{"formula": "Cs2Rb2BeAsP", "sg": "R3m", "xc": "r²SCAN+D3(BJ)-ATM", "lowest optical-branch frequency at the BZ center (negative for an imaginary mode) [cm-1]": 33.42, "average high-frequency dielectric constant": 4.378, "static refractive index n(0) averaged over directions": 2.092}
{"formula": "tetragonal PbCl4", "sg": "No. 121", "case": "at 3 GPa", "xc": "r²SCAN+D3(BJ)", "lowest optical-branch frequency at the BZ center (negative for an imaginary mode) [cm-1]": 65.94}